Calculated properties

Calculations on Tl incorporated on the Pb sublattice (site 2 of 2) in Cs3RbCd2Pb2 (Pm) (1 in 8) with DFT-r2SCAN yield a ΔE_sub of 0.79 eV.
With PET-OMAD-S (machine-learned potential), we obtain for Ru incorporated on the Rh sublattice in Sc4RhNi2Zn (R-3m) (1 in 4) a ΔE_sub of 0.67 eV.
Calculations on a neutral vacant Ir site in ZrIr2Zn (Fm-3m) (32-atom cell) with DFT-r2SCAN yield a mean radial displacement of the defect's first coordination shell (positive outward) of -0.070 Å and a maximum host-atom displacement Δr_max of 0.124 Å.
With PET-OMat-S (machine-learned potential), we obtain for Sc substituting for Mg in MgSiO3 post-perovskite (Cmcm) (1 in 6) a ΔE_sub of -0.01 eV.
With DFT-HSE06, we obtain for Ag incorporated on the Cd sublattice (site 3 of 4) in Cd4Zn4Se7Te (P3m1) (1 in 12) (remark: doubtful: it includes the strain energy of another functional's geometry) a ΔE_sub of 1.07 eV.
Calculations on the (10-10) surface plane of RhNi2Te6 (P-31m) (17.5 Å film) with r2SCAN+rVV10 yield a DOS within ~0.2 eV of EF of 0.483 states/eV per atom.
Calculations on the (11-20) surface plane of Fe2Co3Ni2 (R3m) (4.9 Å film) with DFT-PBEsol yield a magnetic moment of 1.73 Bohr magnetons per atom.
With r2SCAN+D3(BJ), we obtain for the (110) surface plane of barium vanadium trisulfide (BaVS3) (C2221) (22.9 Å film) an EA of 3.39 eV.